Calculated properties

With LAK on r2SCAN geometries, we obtain for a Zn atom (bonded to 5 O; 3.35 Å from the defect) at an O vacancy (charge 0; the missing O was bonded to 2 In and 1 Zn; nearest metals In at 1.7 Å, Zn at 1.8 Å, In at 1.9 Å, In at 3.3 Å and Zn at 3.3 Å) in amorphous indium gallium zinc oxide with an atomic ratio of In:Ga:Zn = 3:1:1 (remark: such values missed their lab check; a learned potential made the glass; it may ionize in a larger cell; includes a lasting rearrangement of the glass) a ⁶⁷Zn C_Q of -13.8 MHz.
Calculations on the band of the Si-H stretch of SiH2 bonded to C and Ge (2 modes per cell) at the reacting site after the step SiH3CH3(g) → SiH2CH3* + H* (at the two atoms of one dimer (bare Si and bare Ge)) on clean Si(001)-2×1 (2.4 nm² cell) with GGA-PBEsol (remark: the product may have lower forms) yield a mean bond distance of the stretching bonds of 1.501 Å.
Calculations on ZrBr3 adsorbed on Si-terminated ZrSi2(021) (axes c < a < b) with detailed balance with unit sticking on r2SCAN+rVV10//rev-vdW-DF2 (remark: the same calculation in rev-vdW-DF2 missed its lab check on binding energies) yield a log10 k$_{des}$ (s⁻¹) at 200 °C of -19.1, a log10 k$_{des}$ (s⁻¹) at 300 °C of -12.7 and a log10 k$_{des}$ (s⁻¹) at 400 °C of -8.2.
Calculations on gas-phase negative ion formation via e⁻ + SnHF$_2$ → SnF$_2$ + H⁻ with r2SCAN-D4//ωB97X-D3(BJ) (remark: not checked against measurements) yield a thermochemical onset at 0 K of 0.26 eV.
With r²SCAN, we obtain for interstitial H next to interstitial H in monoclinic HfO2 (P21/c) (charge 0) a Bader charge of one Hf atom 2.0 Å from the defect center of 2.63 e, a mean Bader charge on 2 O atoms at 2.1 Å from the defect centre of -1.29 e, an average Bader charge of 2 O atoms 2.2 Å from the defect center (lower-valued of 2 types at that distance) of -1.33 e, a Bader charge of one O atom 2.2 Å from the defect center (higher value of the 2 types at that distance) of -1.29 e, a Bader charge of one O atom 2.6 Å from the defect center of -1.35 e and a mean Bader charge on 2 Hf atoms at 2.7 Å from the defect centre of 2.65 e.
With LAK on r2SCAN geometries, we obtain for a Ga atom (bonded to 4 O; 2.68 Å from the defect) at interstitial H (charge -1; as H on metal; nearest metals Ga at 1.5 Å, Ga at 2.7 Å, Ga at 2.9 Å, Ga at 3.1 Å and Ga at 3.4 Å) in Ga$_2$O$_3$ (amorphous) (remark: such values missed their lab check; a learned potential made the glass; usually not the lowest form at this charge) a C_Q(⁷¹Ga) of 22.7 MHz.
With r2SCAN+rVV10, we obtain for Mo6 cluster on defective freestanding 1L-MoS$_2$, with 1 of every 16 top-face S atoms missing (lowest form found, unreacted with the surface) (remark: this method missed its lab check; each separated part has a vacancy of its own; rests on an intact structure that is metastable against reacting with the surface; the program warned about an electronic state) a reaction energy for dissociation into adsorbed fragments of 4 and 2 atoms of 1.01 eV and a reaction energy for dissociation into adsorbed fragments of 3 and 3 atoms of 1.85 eV.
With B2GP-PLYP-D3(BJ)//ωB97X-D3(BJ), we obtain for the gas-phase electron-impact dissociative ionization Y(NH$_2$) + e⁻ → NH$_2$⁺ + Y + 2e⁻ (remark: not checked against measurements; an atom's spin-orbit lowering may be too small) a thermochemical onset at 0 K of 15.40 eV.
With r2SCAN-D4//ωB97X-D3(BJ), we obtain for the gas-phase dissociation SnH3(SMe) → SnH3 + SMe (remark: not checked against measurements) a dissociation energy at 0 K of 2.76 eV.
With ωB97M-V//ωB97X-D3(BJ), we obtain for the gas-phase ion-pair formation e⁻ + SeCl(NEtMe) → SeCl⁻ + NEtMe⁺ (rearranged) + e⁻ (remark: not checked against measurements) a thermochemical onset at 0 K of 5.07 eV.
With PBE0-D3(BJ)//ωB97X-D3(BJ), we obtain for gaseous TaCl5(AsH3) (name: (arsine)pentachlorotantalum) (remark: not checked against measurements) a first vertical ionization energy of 10.13 eV, a vertical electron affinity (VEA) of 2.06 eV, an electron affinity E(optimized neutral) − E(optimized anion) of 2.35 eV and a VDE of the anion of 2.68 eV.
Calculations on the surface reaction Al(acac)(CH$_3$)$_2$(ads) → Al(CH$_3$)$_2$(ads) + acac(ads) on Al$_3$Sc(111) with Al/Sc termination (acac: acetylacetonate) with harmonic transition-state theory on rev-vdW-DF2 (remark: this method missed its lab check on barriers; an earlier saddle may be higher) yield a decadic logarithm of the forward rate coefficient in s⁻¹ at 200 °C of 9.7, a decadic logarithm of the forward rate coefficient in s⁻¹ at 300 °C of 10.3, a decadic logarithm of the forward rate coefficient in s⁻¹ at 400 °C of 10.7, a log₁₀(k_−1/s⁻¹), reverse step, per site with θ = 1 for each reacting adsorbate, T = 300 °C of 9.0 and a log10 of the probability of reaction per surface impingement from the gas at 300 °C of 0.0.
With HSE, we obtain for a $\mathrm{C_{O}}$-$\mathrm{Vac_{O}}$ pair in ordered Hf$_{0.5}$Zr$_{0.5}$O$_2$ (No. 7) (polar orthorhombic phase, Hf and Zr in alternate (001) planes, charge +1, spin 1/2, on the O site with 2 Hf and 2 Zr at a mean 2.19 Å and the O site with 2 Hf and 2 Zr at a mean 2.19 Å, about C1 symmetry, nucleus: Zr with 6 O at 2.06 to 2.28 Å and 1 C at 2.32 Å, 2.32 Å from the atom with the most spin) (remark: this charge is never the stable one) a f-orbital spin population in the atom's PAW sphere of 0.001 electrons.
Calculations on Zn-substituted rutile TiO$_2$ (8-f.u. supercell, 2 Zn_Ti, 2 oxygen vacancies) (lowest arrangement found, stress-free, space group P1, the ideal rutile cell's axes a ≤ b) with GGA-PBEsol (remark: the same calculation in r2SCAN+rVV10 missed its lab check; the rutile cell is probably only metastable; the cell is polar, so this may be a frozen ferroelectric's response; undoped rutile TiO2 comes out much too soft) yield a soft-mode frequency along the a axis of 190 cm-1, a soft-mode frequency (E ∥ b) of 146 cm-1, a frequency of the c-polarised soft phonon of 377 cm-1, a soft-mode share of the a-axis lattice permittivity of 0.11, a relative contribution of the soft mode to the lattice dielectric constant along b of 0.14 and a relative contribution of the soft mode to the lattice dielectric constant along c of 0.12.
Calculations on the gas-phase reaction Mg(NMe2)2 → MgH(NMe2) + MeN=CH2 with r2SCAN-D4//PBE0-D3(BJ) (remark: not checked against measurements) yield a ΔH(298 K) of reaction of 135.4 kJ mol⁻¹.
With r²SCAN, we obtain for an O atom (bonded to 2 In, 1 Ga and 1 Zn; 3.26 Å from the defect) at interstitial H (charge -1; as a hydroxyl; nearest metals Ga at 2.4 Å, In at 2.8 Å, In at 2.8 Å, Ga at 2.9 Å and Zn at 2.9 Å) in InGaZnO$_4$ in a low-density amorphous state at 5.53 g/cm³ (remark: such values missed their lab check; a learned potential made the glass; it may ionize in a larger cell; metals trap two of the electrons, and in HSE06 such forms are almost never as stable as charge +1; includes a lasting rearrangement of the glass) a nuclear quadrupole coupling constant C_Q of ¹⁷O of -2.04 MHz and a quadrupolar asymmetry of 0.82.
With r2SCAN+rVV10, we obtain for one NH3 molecule in hydrogenated amorphous silicon carbonitride (SiCN:H) with 39% H (modelled as Si36N22C28H54) (at one cell's lowest site, centred 2.51 Å from the nearest atom of the undisturbed glass, closest contact H to H 2.26 Å, at rest) (remark: the glass is a bond-switching model) a harmonic wavenumber ν̃ of the highest-frequency guest mode in a rigid glass matrix of 3550 cm-1, a 2nd largest harmonic wavenumber of the guest species with the host immobilized of 3530 cm-1, a 3rd highest harmonic frequency of the guest (host atoms fixed) of 3410 cm-1, a 4th highest harmonic normal-mode frequency of the gas species with the glass network fixed of 1640 cm-1, a 5th highest harmonic normal-mode frequency of the gas species with the glass network fixed of 1630 cm-1 and a 6th highest harmonic normal-mode frequency of the gas species with the glass network fixed of 1070 cm-1.
With harmonic transition-state theory on RPBE//rev-vdW-DF2, we obtain for the reaction N2H4* + Br* → NH2NH* + HBr* on Mo(110) precovered with 5.3 Br per nm² (1.12 nm² cell) (remark: the layer rearranges into a higher form than its reference, and a lower one may exist; a lower minimum lies just before the saddle) a log10 k$_{fwd}$ (s⁻¹ per site, unit coverages) at 200 °C of -3.9, a log10 k$_{fwd}$ (s⁻¹ per site, unit coverages) at 300 °C of -0.9 and a log10 k$_{fwd}$ (s⁻¹ per site, unit coverages) at 400 °C of 1.3.
With r2SCAN + T-matrix and Boltzmann transport, we obtain for a $\mathrm{Sb_{C}}$ center in 4H-carborundum (4H polytype, hexagonal (h) C site, charge +1, no free-carrier scattering, 1e20 defects/cm³, averaged over directions) (remark: this method missed its lab check on dopants that give free carriers; the defect's scattering is probably a little low) a lattice thermal conductivity κ$_L$ at room temperature including only the force-constant perturbation of the defect of 287 W/m·K.
With transition-state theory on r2SCAN+rVV10, we obtain for the reaction MoO2Cl2 → MoO2Cl2* (in which the surface's O-Si bond parts) at a full inhibitor layer of aniline (bound by aniline → C6H6N* + H*; 1.4 per nm²) on dried a-SiO$_2$ substrate with strained Si exposed at the surface and free OH at 1.4 groups/nm² (1.45 nm² cell, gas at 10 Pa) (remark: not checked against measurements; one patch of a glass that a learned potential made; the slab has a lower form; with estimated vibrations) an Arrhenius E$_a$ of the reaction from the adsorbed state at 400 °C of 0.81 eV, a log10 of the pre-exponential factor for the reaction from the adsorbed state in s⁻¹ at 400 °C of 13.2, a log10 of the first-order rate constant for reaction of the adsorbed species, in s⁻¹, at 400 °C of 7.1, a log10(k_−1/s⁻¹) for the reverse step at 400 °C of 4.1 and a log10 of the forward rate per site in s⁻¹ at 400 °C, ignoring the reverse reaction of -1.7.
Calculations on a (100) superlattice of rutile TiO2 and ZrO2 (3 and 1 cation planes in turn, stress-free, space group P2, the ideal rutile cell's axes) with GGA-PBEsol (remark: not checked against measurements; the cell is polar, so this may be a frozen ferroelectric's response; undoped rutile TiO2 comes out much too soft) yield an ionic polarisation (point-charge model, formal valences) of 23.6 μC/cm2.
Calculations on wurtzite-type GaN with scandium substituted on 8.33% of the cation sites ((0001) film at -3% biaxial strain, one quasi-random Ga44Sc4N48 cell, uniform polarization reversal through the layered hexagonal structure) with r²SCAN (remark: not checked against measurements) yield a polarization reversal barrier of 630.7 meV per formula unit and a ΔE between final and initial polarization states, E$_{final}$ − E$_{initial}$, with dopants kept on their original sites of -0.1 meV per formula unit.
With RPBE//r2SCAN+rVV10, we obtain for NH3 adsorbed on a full inhibitor layer of acetylacetone (enol) (bound by Hacac → C5H7O2* + ½ H2; 2.7 per nm²) on bare W(110) (1.48 nm² cell) (remark: r2SCAN+rVV10 missed its lab check on layers' densities and losses) a molecular adsorption energy (negative if bound) of 0.40 eV.
Calculations on the aqueous equilibrium [NbO(OH)4(H2O)]⁻ + Cl⁻ + H⁺ ⇌ [NbOCl(OH)3(H2O)]⁻ + H2O with ωB97M-V/SMD//B3LYP-D4 with 12 explicit outer waters plus a DLPNO-CCSD(T) correction found without them (remark: not checked against measurements, and ωB97M-V/SMD's mean absolute error on binding constants is 1.8 log units) yield a log K at 25 °C of 5.2.
Calculations on an α-In$_2$Se$_3$/α-In$_2$Se$_3$ bilayer (top layer fourfold side up, bottom layer fourfold side down, stacking AbBcA BaCcB) (at +1% biaxial strain, sites lettered from the bottom, anions in capitals) with rev-vdW-DF2 with spin-orbit coupling (remark: not checked against measurements) yield an average electrostatic potential at the top-layer atoms relative to the bottom-layer atoms of 34.5 mV.
Calculations on an O atom (bonded to H, and to 2 Ir of the surface) of intact adsorbed OH on adsorbate-free Ir(111) (coverage 0.98 per nm²) with RPBE ΔSCF on r2SCAN+rVV10 geometries yield an O 1s binding energy (referenced to the Fermi level, calibrated to one measured line) of 530.75 eV.
Calculations on a Ga atom (bonded to 3 N at 1.87 to 1.89 Å; 2.3 Å from the defect's centre; 1.0 Å into the GaN from the interface at the Ga face (0001) of GaN) at an O vacancy (charge +2; 1.2 Å into the amorphous SiO2 from the interface at the Ga face (0001) of GaN) in a stack of SiO$_2$ on polar-face GaN with HSE06 ΔSCF (remark: atoms' shifts narrowly missed their lab check; one small model of the interface; atoms move off their sites) yield a Ga 2p core-level shift (CLS) referenced to the same atom in the defect-free cell of 1.73 eV.
With rev-vdW-DF2, we obtain for H atom adsorbed on Rh(111) at a PF$_3$ precoverage of 3.0 nm⁻² (1.01 nm² cell) a minimum adsorbate–surface H–Rh distance of 1.84 Å.
With HSE06 (partly with r2SCAN force constants) + T-matrix and Boltzmann transport, we obtain for a $\mathrm{Ru_{In}}$ center in zinc-blende indium monophosphide (charge +1, no free-carrier scattering, 1e20 defects/cm³) (remark: the same calculation in r2SCAN missed its lab check on dopants that give free carriers; the defect's scattering is probably a little low; from a small supercell, whose images affect the defect strongly) a lattice thermal conductivity at room temperature with a boundary scattering length of 20 nm of 4.04 W/m·K, a lattice thermal conductivity at room temperature with a boundary scattering length of 100 nm of 9.42 W/m·K and a lattice thermal conductivity at room temperature with a boundary scattering length of 1000 nm of 21.5 W/m·K.
Calculations on the rutile polymorph of TiO$_2$ ((101) film at +2% biaxial strain, space group P1, the ideal rutile cell's axes, single domain at 0 K and fixed strain) with r2SCAN+rVV10 with PBEsol's Born charges and ε∞ (remark: this method missed its lab check; its symmetry isn't settled; undoped rutile TiO2 comes out much too soft) yield a through-thickness large-signal dielectric constant κ for a ±1 MV/cm field swing of 342, a field-induced polarization perpendicular to the film at 1 MV/cm, for the stiffer field polarity of 30.05 μC/cm2 and a stored energy density U (E = 1 MV/cm, out of plane, stiffer polarity) of 15.79 J/cm³.
Calculations on gaseous AlMe2(AsH3)⁺ (cation of: (arsine)dimethylaluminium) with ωB97M-V//ωB97X-D3(BJ) yield a multiplicity of the electronic ground state of 1.
With LDA, we obtain for wurtzite-type AlN with boron substituted on 16.7% of the cation sites ((0001) film at +2% biaxial strain, one quasi-random Al40B8N48 cell, single domain) (remark: not checked against measurements) a piezoelectric tensor component e$_{33}$ of 2.03 C/m2, a piezoelectric tensor component e$_{31}$ of -0.48 C/m2, a piezoelectric tensor component e$_{15}$ of -0.01 C/m2 and an effective e$_{31}$ of a clamped film of -1.20 C/m2.